First-principles data

crystal; space group; case; functional; remark; net magnetization [μB/atom]
trigonal Au1 Co5 Sn6; P-3m1, No. 164; -; r²SCAN; -; 0.4
tetragonal Mn2 Sn2 Yb1; I4/mmm, No. 139; -; r²SCAN; "not the ground state; 4f moments left out"; 1.6
Ca3NiMnO6; R-3c; -2.4% biaxial strain in the (11-20) plane; r²SCAN; not the ground state; 0.5
tetragonal Co2 Hf2 In1 Ir2 Zn1; P-4m2, No. 115; -; GGA-PBEsol; -; 0.1